Calculated properties

Task: estimate the DFT (PBEsol) result for a Vac_Sn^{0} center (site 1 of 2) in SnSi2Ge3 (space group P3m1, #156) (36-atom cell, μ_i = μ_i(pure element)) (remark: doubtful: it includes the strain energy of another functional's geometry).
Answer: defect formation enthalpy ΔH_f 1.94 eV

Task: estimate the WC result for a neutral C-on-N antisite in HfWCN (space group P3m1) (36-atom cell, from the pure elements) (remark: doubtful: it includes the strain energy of another functional's geometry).
Answer: defect formation enthalpy ΔH_f 2.02 eV

Task: estimate the WC result for a Vac_Si^{0} center (site 8 of 9) in ordered Ge0.1Si0.9 (space group R3m, #160) (30-atom host supercell, Ge-rich regime) (remark: doubtful: it includes the strain energy of another functional's geometry).
Answer: defect formation enthalpy ΔH_f 2.54 eV

Q: What does PET-MAD-S 1.6 (machine-learned potential) give for a Tl_i^{0} center in RbTlTe (space group Pnma, #62) (24-atom cell, μ_i = μ_i(pure element))?
A: The defect formation enthalpy ΔH_f is 1.07 eV.

Task: estimate the optB88-vdW result for a Vac_S^{0} center (next to 1 Ta and 2 W) in a sheet of TaWMoS6 (27-atom cell, μ_i = μ_i(pure element)).
Answer: defect formation enthalpy ΔH_f 3.49 eV

Task: estimate the DFT (PBE) result for a Sn_Si^{0} center (site 6 of 9) in ordered Sn0.1Si0.9 (space group Cm, #8) (30-atom host supercell, Si-rich regime).
Answer: defect formation enthalpy ΔH_f -0.31 eV

Task: estimate the DFT (PBEsol) result for a Vac_O^{0} center (site 1 of 3) in MgZn2O3 (space group Imm2, #44) (biaxial ε_∥ = +1% in (100) ({110} in cubic indices), 30 atoms/cell, μ_i from the pure elements).
Answer: defect formation enthalpy ΔH_f 3.90 eV

Task: estimate the LAK result for a neutral Pt interstitial in PtCuAl3 (space group P-3m1) (30-atom cell, from the pure elements) (remark: doubtful: it includes the strain energy of another functional's geometry).
Answer: defect formation enthalpy ΔH_f -1.88 eV

Q: What does PET-OMat-S (machine-learned potential) give for a Vac_N^{0} center (site 2 of 6) in Ga5AlN6 (space group Cm, #8) (36-atom cell, μ_i = μ_i(pure element))?
A: The defect formation enthalpy ΔH_f is 2.85 eV.

Q: What does r²SCAN+D3(BJ)-ATM give for a S_Sn^{0} center in SnPt2S6 (space group P-3m1, #164) (36-atom cell, μ_i = μ_i(pure element)) (remark: doubtful: it relaxed to a cell whose proportions differ from the given one's by over 8%)?
A: The defect formation enthalpy ΔH_f is 3.18 eV.

Q: What does r2SCAN meta-GGA give for a H_i^{0} center in TaNb2Al9 (space group Immm, #71) (36-atom cell, μ_i = μ_i(pure element))?
A: The defect formation enthalpy ΔH_f is 0.67 eV.

Task: estimate the PET-MAD-S 1.6 (machine-learned potential) result for a neutral Li vacancy in LiSbTe2 (space group R-3m) (under -1% of biaxial strain in the (0001) plane (on the ordered crystal's own axes), 28-atom cell, from the pure elements).
Answer: defect formation enthalpy ΔH_f 1.55 eV